DFT results

SiO₂ (silicon(IV) oxide) (C2), vanadium atom occupying a silicon lattice site (site 4 of 4), 25% V / HSE06 (remark: doubtful) / calculated widest gap near the Fermi level: 2.805 eV / calculated gap between filled and empty levels: 2.805 eV [expt.: undoped SiO2 (phase not stated): band gap = 9.0 eV (indirect)]
Ba₂MgS₂I₂ (I4/mmm) / WC / calculated smallest direct gap: 2.589 eV
Rb₃KAg₂Sb₂ (Pm), germanium atom occupying an antimony lattice site (Ge(Sb)) (site 2 of 2), 1 in 8 / r2SCAN / calculated widest gap near the Fermi level: 0.609 eV / calculated gap between filled and empty levels: 0.507 eV
Y₆Mg₃ZnGa₂ (Cm) / r2SCAN / formation energy: -0.37 eV/atom
Hf2NiGeSi, (010) film, about 8 Å thick (on the ordered crystal's own axes) / r2SCAN / work function: 4.40 eV
Fe₃GaAl₂ (P4/mmm) / PET-OMat-S (machine-learned potential) / elastic constant C44: 119.1 GPa / Poisson's ratio (Hill average): 0.312 / longitudinal speed of sound in a polycrystal: 6.226 km/s / transverse speed of sound in a polycrystal: 3.252 km/s / elastic Debye temperature: 473.6 K
Ta₃NbCo₈Al₄ (Pm3̄m) / LAK / density of states within about 0.4 eV of the Fermi level: 0.217 states/eV per atom / spin polarisation near the Fermi level: 92.68 % / largest spin moment on one atom: 1.268 μB
HfTi₂SnS₈ (P3m1) / r2SCAN+D3(BJ) / lattice constant a: 3.536 Å / lattice constant c: 23.48 Å
Hf₃Ti₂In₃ (P6₃/mcm), magnesium atom occupying an indium lattice site (Mg(In)), 8.33% Mg / GAM / density of states within about 0.4 eV of the Fermi level: 1.115 states/eV per atom
NaAgTl2F6 (R3), Si substituting for Tl (6-fold site), 1 in 6 / r2SCAN / net spin moment of the cell: 1 μB / largest spin moment on one atom: 0.265 μB
Rb₂ZrF₆ (rubidium hexafluorozirconate) (P3̄m1), sulfur atom occupying a fluorine lattice site (S(F)), 1 in 18 / SevenNet-0 (machine-learned potential) / substitution energy: 4.96 eV
TiWRu₃Co₃ (P4̄m2), zirconium atom occupying a titanium lattice site (Zr(Ti)), 1 in 4 / r2SCAN+rVV10+SOC / substitution energy: 0.39 eV
W₃RuIr₂ (P4/mmm) / PET-OMat-S (machine-learned potential) (remark: without LO-TO splitting) / highest zone-center phonon: 206 cm-1
ScPd₂Pb (Fm3̄m), neutral lead-on-scandium antisite (Pb(Sc)), 32-atom cell, from the pure elements / rMS-RPBEl (remark: doubtful: it includes the strain energy of another functional's geometry) / formation energy: 2.50 eV
Sr2ScSbO6 (C2/m) / TASK / calculated widest gap near the Fermi level: 4.893 eV / calculated gap between filled and empty levels: 4.893 eV
MnFe₅Ni₄ (Pmmm) / PBEsol (remark: doubtful) / lattice constant a: 2.460 Å / lattice constant b: 3.529 Å / lattice constant c: 12.30 Å / density: 8.848 g/cm³ / mean distance to the nearest neighbour: 2.452 Å / mean distance from Fe to its 12 nearest neighbours: 2.472 Å